Calculated properties

[MS-PBEl] Au3 Pd5 Rh1 (Imm2, no. 44) (remark: doubtful: it includes the strain energy of another functional's geometry): mixing energy relative to RhPd₈ and RhAu₈ in the I4/mmm structure = -33.94 meV atom⁻¹